Simulation summary

In experiments on Bi2O7Sn2 (phase not stated), the optical gap is 2.75 eV (Tauc plot, hydrothermal powder, UV-vis diffuse reflectance). Calculations on cubic Bi2O7Sn2 with LDA yield a calculated band gap of 2.58 eV.